Simulation summary

Task: estimate the GGA-PBE result for SnSi3O8 in C2/m (-0.5% biaxial strain in the (100) plane).
Answer: effective mass of electrons 0.35 m₀

Task: estimate the GGA-PBE result for Ag5Cd3 in Pm, no. 6.
Answer: atomic volume 19.1 Å³ per atom

Task: estimate the GGA-PBE result for Ti3YLa2O9 in P-3m1, no. 164 (at 8 gigapascals).
Answer: length of lattice vector a 5.494 Å, lattice constant c 6.707 Å, theoretical density 6.197 g/cc, average nearest-neighbor distance 2.092 Å, smallest first-neighbour distance of titanium 1.939 Å and longest Ti bond length in the first coordination shell 1.943 Å

Task: estimate the GGA-PBE result for ordered Cd0.5Zn0.5O in P3m1, no. 156 (under biaxial strain of +2% in the (0001) plane).
Answer: out-of-plane strain normal to (0001) -1.921 %

Task: estimate the MACE-MPA-0+D3(BJ) (machine-learned potential) result for ordered Mg0.75Zn0.25O in P4/mmm, no. 123 (at 2.5 gigapascals).
Answer: wavenumber of the lowest-lying optical phonon at the Brillouin zone centre (negative if imaginary) 139.7 cm^-1

Task: estimate the DFT-LDA result for PtHfTe4 in P2/m, no. 10.
Answer: DOS at the Fermi level 0.385 states/eV per atom

Task: estimate the GGA-PBEsol result for layered lithium cobalt oxide (under biaxial strain of -0.5% in the (11-20) plane).
Answer: wavenumber of the lowest-lying optical phonon at the Brillouin zone centre (negative if imaginary) 249.7 cm^-1

Q: What does RPBE give for ZrSnO3 in P4mm, no. 99?
A: The orientationally averaged effective hole mass (harmonic average) is 0.602 m₀ and the energy per atom referenced to the Pm-3m structure is -108.0 meV atom⁻¹.

Q: What does SevenNet-0 (machine-learned potential) give for Al2GeSiO7 in Cm?
A: The heat of formation is -2.58 eV atom⁻¹.

Task: estimate the DFT-LDA result for ordered Zn0.5Hg0.5Se in P-4m2, no. 115.
Answer: atomic volume 24.7 Å³ per atom

Task: estimate the DFT-LDA result for Zr2PbSnO6 in Pmm2, no. 25.
Answer: theoretical density 7.185 g/cc, length of lattice vector a 4.049 Å, length of lattice vector b 8.164 Å, lattice constant c 4.225 Å and average Sn-site bond length (12 nearest neighbors) 2.905 Å

Q: What does GGA-PBEsol give for rock salt hafnium nitride (remark: without LO-TO splitting)?
A: The maximum zone-center phonon frequency (no LO-TO splitting) is 509 cm^-1.